Simulation summary

formula, symmetry, case, functional, result
La2WMoC3 (010), Cm, 6.8 Å thick, HISS, WF 2.76 eV
ZnAlPS, R3m, "(11-20) surface, 13.4 Å film", HISS, ionization potential (IP) 6.64 eV
Sr2CaIr, Pnma, "neutral iridium vacancy (VIr), periodic cell with 32 atoms", HSE03, D(E) averaged from about 0.4 eV below to about 0.4 eV above EF 0.547 states/eV per atom
Y2Ru3Cu, R-3m, "neutral Y-on-Cu antisite, 24-atom cell, from the pure elements", PET-OMat-S (machine-learned potential), defect formation energy 1.77 eV